Simulation summary

HSE06 predicts that the indium gallium sulfide InGaS₂ (P-3m1, trigonal) has a calculated smallest direct gap of 1.935 eV. HSE06 predicts that the lead zirconium titanium oxide Pb₂ZrTiO₆ (P4mm, tetragonal) (biaxial ε∥ = -1%, (001) plane) has a calculated band gap of 3.0 eV.